We ran r²SCAN+rVV10 on rescaled rev-vdW-DF2 geometries on Ru/Si-terminated CsCl-type RuSi(110) with one Ru atom replaced by S at a depth of 0.2 Å (sulfur relaxes away from the ideal site) (remark: the same calculation in rev-vdW-DF2 missed its lab check on pure metals) and found that its S_Ru defect formation energy with chemical potentials from gas-phase H2S minus H2 for S and the elemental solid for Ru is 0.47 eV and its E_segr from a like site at 4.2 Å depth to this site (negative if exothermic) is -4.33 eV.
We ran PBEsol on r²SCAN geometries on Na_Ti in a-Ti42C17N41 (averaged over the different sites) (remark: not checked against measurements; a learned potential made the glass) and found that its site-substitution energy against elemental bulk Na and Ti is 4.08 eV.
When Ta in place of one Si atom 0.6 Å below the Si-terminated hexagonal MoSi2(10-11) surface is calculated with RPBE on rescaled rev-vdW-DF2 geometries (remark: the same calculation in rev-vdW-DF2 missed its lab check on pure metals), the substitution energy of Ta for Si relative to bulk Ta and bulk Si is 0.98 eV and the E_segr from a like site at 4.5 Å depth to this site (negative if exothermic) is -0.72 eV.
When a substitutional Br atom in the top layer of Mo(111) (bromine relaxes away from the ideal site) is calculated with r²SCAN+rVV10 on rescaled rev-vdW-DF2 geometries (remark: the same calculation in rev-vdW-DF2 missed its lab check on pure metals; metastable, as the impurity lies lower away from the site), the incorporation energy of Br in place of Mo (Br supplied by gaseous HBr minus ½ H2, displaced atom going to crystalline Mo) is -1.68 eV and the E_segr from a like site at 5.2 Å depth to this site (negative if exothermic) is -5.98 eV.